DFT results

According to r²SCAN+SOC, a neutral Te vacancy in Ti2Te (I4/mmm) (27-atom cell, Ti-rich) (remark: doubtful: it includes the strain energy of another functional's geometry) has a defect formation energy of 2.36 eV. According to SOGGA, the (001) surface of ZrPtPd2 (Cmcm) (6.9 Å film) (remark: doubtful: it includes the strain energy of another functional's geometry) has a surface energy of 1.95 J/m2. According to r2SCAN, a neutral Al-on-Ga antisite (site 3 of 4) in Ga2AlN3 (Pm) (24-atom cell, from the pure elements) has a defect formation energy of -1.93 eV. According to PBEsol+D3, a sheet of GeSb4SnTe8 (Pm, No. 6) (1 ML) (remark: doubtful) has an ionization energy of 5.18 eV. At the HSE06 level, the (100) GePdPt surface (P4/nmm, No. 129) (7.7-Å-thick slab) shows a density of states within about 0.2 eV of the Fermi level of 0.307 states/eV per atom. According to BLYP, In3Ir2Mg3Rh (P-62m, No. 189) has a density of states within about 0.4 eV of the Fermi level of 0.407 states/eV per atom. At the PBEsol level, the (110) orthorhombic dimolybdenum carbide surface (11.1-Å-thick slab) shows a work function of 3.88 eV. When Mo2C (phase not stated) is measured, the work function is 4.74 eV. At the r2SCAN level, the (100) CrNTi surface (P4/nmm, No. 129) (5.9-Å-thick slab) (remark: doubtful) shows a density of states within about 0.2 eV of the Fermi level of 0.469 states/eV per atom, a spin polarisation near the Fermi level of 35.57 % and a largest spin moment on one atom of 2.548 μB. According to HSE12s, B3RhW3 (Cmcm, No. 63) has a density of states within about 0.4 eV of the Fermi level of 0.317 states/eV per atom. According to HSE12s, Cl6LiRb2Ti (P-3m1, No. 164) has a hole mass (harmonic mean over directions) of 3.303 m_e and a largest spin moment on one atom of 0.877 μB. According to r²SCAN+rVV10, a sheet of Hf2Se8SnV (P2/m, No. 10) (2L) (remark: not the ground state) has a net moment of 0.08 μB/atom. At the HSE06 level, a P_Se center (site 1 of 2) in BiCu2O2Se2Y (P4mm, No. 99) (1 out of 8) shows a calculated widest gap near the Fermi level of 0.673 eV, a calculated gap between filled and empty levels of 0.000 eV and a largest spin moment on one atom of 0.188 μB. According to LDA, the (11-20) AsAuSr surface (P63/mmc, No. 194) (11.1-Å-thick slab) has a work function of 3.82 eV. At the HSE06 level, LiAgAl2Se4 (I-42m) shows a calculated widest gap near the Fermi level of 2.560 eV and a calculated gap between filled and empty levels of 2.560 eV. At the PET-OMat-S (machine-learned potential) level, a neutral Cu vacancy in Ca3Cu2Ni2As4 (P-3m1) (33-atom cell, from the pure elements) shows a defect formation energy of 0.33 eV. At the rVV10 level, a sheet of Bi5S3SbTe6 (Cm, No. 8) (1 ML) (remark: doubtful) shows an electron affinity of 4.67 eV.